## Ba2SrReO6 (space group C2/m), neutral Cu interstitial, 30-atom cell
PBEsol results
remark: doubtful: a missing or small moment may come from starting with too little spin, or none
spin polarization near EF: 10.08 %

## tantalum heminitride (space group #162), Ga-for-Ta substitution (GaTa), 5.56% Ga
LDA results
near-Fermi-level density of states (DOS, window half-width ≈ 0.4 eV): 0.350 states/eV per atom

## InMn2O6Sc (space group #146), Ga-for-In substitution (GaIn), 1 in 4
HSE06 results
remark: doubtful
computed widest band gap in the vicinity of the Fermi level: 1.019 eV

## Ca2PdIn (space group P4/mmm)
PBEsol results
near-Fermi-level density of states (DOS, window half-width ≈ 0.2 eV): 0.483 states/eV per atom
Fermi velocity averaged over the Fermi surface: 6.519 10⁵ m/s
Hill-averaged shear modulus GH: 21.43 GPa
Young's modulus E in the Hill approximation: 56.00 GPa
elastic constant C11: 75.35 GPa
elastic constant C12: 30.54 GPa